Compound; Space group; System; Method; Remark; Result; observed
L12 Mn3Ge; Pm-3m; +2% biaxial strain in the (001) plane, other dimensions held; HSEsol; -; net magnetic moment μ 3.20 μB/atom; unstrained Mn3Ge (D0_22, I4/mmm): saturation moment per atom 0.23 μB (298 K, composition Mn3.4Ge)
tetragonal Ag₂Se₄SiZn; No. 82; -; HSE; -; computed band-gap energy 2.00 eV; -
rhombohedral BaF₆Mo; No. 148; -; GGA-PBEsol; -; average volume per atom 23.0 A^3/atom; -
cubic Co₂MnSn; No. 225; +3% uniaxial strain along [110]; HSE; doubtful; lowest zone-centre optic mode frequency (negative when imaginary) 140.8 cm⁻¹; -
monoclinic LiN₉Na₂; No. 12; -; GGA-PBEsol; -; average volume per atom 13.3 A^3/atom; -
hexagonal Se₂TlY; No. 194; -; GGA-PBEsol; without LO-TO splitting; highest optical phonon frequency at Γ 225 cm⁻¹; -
tetragonal In₂Si₂Y; No. 139; -; r²SCAN; -; "DOS within ~0.2 eV of EF 0.507 states/eV per atom; direction-averaged ωp 7.081 eV; Drude plasma frequency for light polarized in the basal plane 5.739 eV; Drude plasma energy ħω_p along the c axis 9.193 eV; ρ × λ (directional average) 9.492 10⁻¹⁶ Ω m²; basal-plane ρλ 13.70 10⁻¹⁶ Ω m²"; -
monoclinic BrCl₂HK₄; No. 10; -; vdW-DF-cx; -; E_form -1.82 eV/atom; -
monoclinic CNNbTi; No. 10; -; GGA-PBEsol; -; average volume per atom 10.2 A^3/atom; -
B19 PtTi; No. 51; +3% uniaxial strain along [001]; HSE; -; computed band-gap energy 0.00 eV; -
trigonal As₂ClFO₆Ti; No. 143; -; rVV10; doubtful: it relaxed to a cell whose proportions differ from the given one's by over 8%; E_form -1.80 eV/atom; -
CdBe7S5Se3; P3m1; +1% biaxial strain in the (0001) plane; HSE; -; computed band-gap energy 2.95 eV; -